Calculated properties

Within ωB97M-V/SMD//B3LYP-D4, first intermediate, acid hydrolysis (H$_{3}$O⁺, aq.) of the Si-N bond of SiF$_{3}$-NHSi(NH$_{2}$)$_{3}$, silicon nitride cluster (3 further explicit waters, etchant at 1 mol/L, associative path; at this point: adduct) is found to have a Si-N Wiberg bond order (bond to the leaving group) of 0.74, an intrinsic atomic orbital charge on the central Si of 1.99 e, an intrinsic atomic orbital charge on the leaving N of -1.20 e and a Si-O Wiberg bond order (new bond) of 0.57. Within rev-vdW-DF2, the surface reaction BH$_{2}$OC(CH$_{3}$)(CHC(CH$_{3}$)(O))_ads → acac_ads + BH$_{2}$_ads on Rh(100) (acac: acetylacetonate) (remark: this method missed its lab check; a lower, chelated state may have been missed; further bonds break past the saddle) is found to have an activation barrier from the adsorbed reactant of 0.80 eV. Zr (space group #194) ((0001)[2-1-10] shear loading, all other σ$_{ij}$ = 0) was studied in RPBE, where its true shear stress (at 17.5% shear strain) equals 3.09 GPa, its true shear stress (at 19.2% shear strain) equals 3.01 GPa and its true shear stress (at 21% shear strain) equals 2.85 GPa. The etch step (*O)Si(CH3)3 + HF(g) + H2O(g) → (*O)SiF(CH3)2 + CH4(g) + H2O(g) (HF replacing CH3, with H2O as the proton's relay) on α-cristobalite SiO2(101) with 2.4 OSiMe3 and 2.4 OH per nm² (1.63 nm² cell) was studied in transition-state theory on RPBE//r2SCAN+rVV10 (remark: r2SCAN+rVV10 missed its lab check on barriers; a higher saddle may lie on the way), where its log10 of the rate constant of crossing the barrier in s⁻¹ (from the adsorbed state, 25 °C) equals -30.4, its log10 of the rate constant of crossing the barrier in s⁻¹ (from the adsorbed state, 250 °C) equals -12.2 and its log10 of the rate constant of crossing the barrier in s⁻¹ (from the adsorbed state, 600 °C) equals -2.5. Sc$_{\mathrm{W}}$ in WO$_{3}$ (space group #14) was studied in DD-RSH-CAM (remark: this charge state isn't settled), where its distance from the Sc atom to its nearest neighbour, O (charge 0) equals 1.93 Å, its displacement of the Sc atom from the lattice site (charge 0) equals 0.40 Å, its distance from the Sc atom to its nearest neighbour, O (charge -3) equals 1.98 Å and its displacement of the Sc atom from the lattice site (charge -3) equals 0.07 Å. Within r2SCAN+rVV10, the band of the Si-As stretch of AsH2 bonded to Si (mixed with the motion of the slab's own bonds; one mode per cell) at the reacting site after the step AsH3(g) → AsH2* + H* (at the two atoms of one dimer (bare Si and bare Sn)) on bare Si(001) slab with the (2×1) reconstruction (in-plane cell area of 2.4 nm²) (remark: the product may have lower forms; less sure, as it couples to atoms that were held) is found to have a harmonic wavenumber of 399 cm-1 and a harmonic wavenumber with D in place of H of 411 cm-1. bulk GaSb (F-43m) in which Se substitutes for 6.25% of the Sb (N_Se = 1.1×10²¹ cm⁻³) (neutral dopant repeated periodically, cell clamped at the dopant-free r2SCAN+rVV10 lattice, SO coupling ignored) was studied in TASK on r2SCAN geometries (remark: not checked against measurements; the band is ill-defined at some k-points; the mass is rough, as the band is strongly mixed), where its band velocity relative to the undoped band's (corrected for the array's band folding, at the Fermi surface) equals 0.93. Within DD-PBE0 on HSE06 geometries, Tc$_{\mathrm{Ti}}$ in rutile TiO$_{2}$ (charge -2, spin 3/2, about Cs symmetry, nucleus: O with 2 Ti at 1.87 to 2.01 Å and 1 Tc at 1.97 Å, 1.97 Å from the atom with the most spin) (remark: this charge is never the stable one) is found to have an isotropic ¹⁷O hyperfine coupling a of 4.21 MHz, an axial ¹⁷O hyperfine coupling b (A∥ = a + 2b) of 0.61 MHz, a quadrupole coupling eQVzz/h of ¹⁷O of -2.10 MHz and a net spin on the atom (in its Voronoi cell) of 0.081 electrons. Within HSE06 ΔSCF on r2SCAN+rVV10 geometries, an As atom (in AsH; bonded to H, and to N and Si of the surface) of reacted AsH3 (split into AsH (on N and Si), H (on Si) and H (on N)) on bare β-Si3N4(0001) (coverage 0.67 per nm²) (remark: its lab check passed, but had no case like this; the surface is metastable, as it has a lower form; its calibration, in a metal, may not carry over; other products may be lower) is found to have a core-level As 3d5/2 binding energy (from the vacuum level of the adsorbate-free surface, calibrated to one measured line) of 47.78 eV. the reaction Co(iPr-dad)2(g) + 4 SiH3Cl(g) → CoSi2(s) + 2 CH3CCH(g) + 2 SiCl2(g) + 3 C2H4(g) + 4 HCN(g) + 10 H2(g) (iPr-dad: 1,4-diisopropyl-1,4-diazabutadiene) was studied in optB88-vdW//rev-vdW-DF2 (remark: this method missed its lab check, putting depositions too far uphill), where its electronic reaction energy equals 14.42 eV, its reaction free energy with each gas at 1 bar (200 °C) equals 1.43 eV, its reaction free energy with each gas at 1 bar (300 °C) equals -0.88 eV and its reaction free energy with each gas at 1 bar (400 °C) equals -3.19 eV. the reaction MoO2Cl2* → MoO2Cl* + Cl* on Mo(321) precovered with 5.4 Al per nm² (1.11 nm² cell) was studied in harmonic transition-state theory on rev-vdW-DF2 (remark: this method missed its lab check on clean surfaces' barriers; may be too fast, as any rise to the separated fragments isn't counted), where its log10 of the reaction probability per collision from the gas (300 °C) equals 0.0. Ga–O scission by 2 HF(aq) in the Ga(OH)$_{2}$(H$_{2}$O)-OGa(OH)$_{2}$(H$_{2}$O) cluster representing Ga$_{2}$O$_{3}$ (3 more waters included explicitly, 1 mol dm⁻³ etchant with its components already associated, metal first takes up the new ligand) was studied in ωB97M-V/C-PCM//B3LYP-D4 (remark: this method missed its lab check; includes the metal's uptake of water; the metal may hold too few waters; forms with a further bridge, which can be much lower, were left out), where its Gibbs energy of the reactant complex relative to the separated reactants (25 °C) equals -36.2 kJ/mol, its Gibbs energy of the first transition state relative to the separated reactants (Ga-F forms, 25 °C) equals -16.3 kJ/mol, its Gibbs energy of the first intermediate relative to the separated reactants (with the bond whole and a new group other than water on the metal, 25 °C) equals -68.6 kJ/mol, its Gibbs energy of the second transition state relative to the separated reactants (Ga-F forms, 25 °C) equals -40.0 kJ/mol and its Gibbs energy of the third transition state relative to the separated reactants (Ga-O breaks, 25 °C) equals -44.7 kJ/mol. the gas-phase insertion WF6 + SiHCl → W(SiHClF)F5 was studied in transition-state theory with Eckart tunneling on PBE0-D3(BJ)//ωB97X-D3(BJ) (remark: the same calculation in ωB97M-V missed its lab check on rates; may be far slower at low pressure), where its log10 of the rate constant in cm³ molecule⁻¹ s⁻¹ (100 °C, high-pressure limit) equals -16.4, its log10 of the rate constant in cm³ molecule⁻¹ s⁻¹ (200 °C, high-pressure limit) equals -15.8, its log10 of the rate constant in cm³ molecule⁻¹ s⁻¹ (300 °C, high-pressure limit) equals -15.4 and its log10 of the rate constant in cm³ molecule⁻¹ s⁻¹ (400 °C, high-pressure limit) equals -15.1. Within DD-r2SCAN, the (N$_{\mathrm{C}}$–O$_{\mathrm{C}}$) defect complex in 4H-SiC (one C(h) and one C(k) site, total magnetic moment 0 μB in charge state +1 and 1 μB in charge state 0, metastable configuration for charge +1) (remark: one charge is never the lowest (negative U)) is found to have a mass-weighted displacement ΔQ between the charge states (+1/0) of 2.95 amu^½ Å and a largest displacement of an atom between the charge states (+1/0) of 0.59 Å. Within RPA@PBEsol//r2SCAN+rVV10, the reaction 1/2 Cl2(g) → Cl(surface) on initially bare GaN(10-10), after adsorbing 8.1 Cl per nm² (0.99 nm² cell) (remark: not checked against measurements; a rebuilt layer, which a real surface needn't reach) is found to have a mean reaction energy (from zero up to this coverage) of -1.46 eV. Within PBEsol on HSE06 geometries, the (Zn$_{\mathrm{Al}}$–H$_{\mathrm{i}}$) defect complex in α-Al$_{2}$O$_{3}$ (space group #167) (charge +1, spin 1/2, about C1 symmetry, nucleus: Zn with 4 O at 1.83 to 2.23 Å and 1 H at 2.03 Å, part of the defect, 2.59 Å from the atom with the most spin) is found to have a quadrupole coupling eQVzz/h of ⁶⁷Zn of 43.8 MHz and a net spin on the atom (in its Voronoi cell) of 0.027 electrons.